First-principles data

Crystal	Space group	Case	Theory	Result
La2Au3Zn	Pmm2	-	r2SCAN	mass density 10.82 g/cc; mean nearest-neighbor separation 2.841 Å; a-axis lattice constant 3.795 Å; b 4.647 Å; unit cell dimension c 8.124 Å; average Zn-site bond length (3 nearest neighbors) 2.598 Å
Ag1 Au1 Sn8	C222	-	r2SCAN	mass density 8.127 g/cc; mean nearest-neighbor separation 2.897 Å; a-axis lattice constant 6.478 Å; b 12.15 Å; unit cell dimension c 6.512 Å; mean separation ⟨d⟩ between gold and its 8 closest neighbors 2.896 Å
Al1 Bi1 I1 S4 Sb1	Cm	-	r2SCAN+D3(BJ)	mass density 5.060 g/cc; mean nearest-neighbor separation 2.562 Å; a-axis lattice constant 12.02 Å; b 3.771 Å; unit cell dimension c 9.885 Å; lattice parameter β (conventional cell) 116.2 deg
As2 Mg1	P2<sub>1</sub>/m	-	PBEsol	mass density 4.955 g/cc; mean nearest-neighbor separation 2.667 Å; a-axis lattice constant 4.121 Å; b 3.589 Å; unit cell dimension c 7.959 Å; lattice parameter β (conventional cell) 97.45 deg
Al3 As1 In1 Sb3	Cm	-	r2SCAN	mass density 4.558 g/cc; mean nearest-neighbor separation 2.576 Å; a-axis lattice constant 8.703 Å; b 8.684 Å; unit cell dimension c 7.503 Å; lattice parameter β (conventional cell) 125.2 deg
Cr4 Ta1 Ti1	F-43m	+2% biaxial strain parallel to (110)	r2SCAN	mass density 8.818 g/cc; mean nearest-neighbor separation 2.548 Å; minimum first-shell distance around Ti 2.817 Å; maximum first-shell Ti–neighbour separation r<sub>max</sub> 3.023 Å; strain along the (110) plane normal -1.861 %
Hf2CS	R-3m	-	r2SCAN	mass density 11.06 g/cc; mean nearest-neighbor separation 2.386 Å; a-axis lattice constant 3.406 Å; unit cell dimension c 17.98 Å; min. NN distance for Hf 2.286 Å
Al5 As1 N2 Sb2	Cm	-	r2SCAN	mass density 4.290 g/cc; mean nearest-neighbor separation 2.113 Å; a-axis lattice constant 12.64 Å; b 3.705 Å; unit cell dimension c 9.293 Å; lattice parameter β (conventional cell) 121.1 deg